Computed values

## NaCuNb2O6 (space group R3, No. 146)
AM05 results
remark: doubtful
electron effective mass: 1.51 m_e

## Ge2SbBiTe5 (space group P3m1)
rev-vdW-DF2 results
electron effective mass: 0.09 m_e

## Mg3GaAlO6 (space group R3m, No. 160), uniaxial [0001] strain of +0.5%
DFT (r2SCAN) results
electron effective mass: 0.37 m_e

## CaZn2P2 (space group P-3m1), +1.5% biaxial strain in the (11-20) plane, other dimensions held
PBE+D3 results
electron effective mass: 0.33 m_e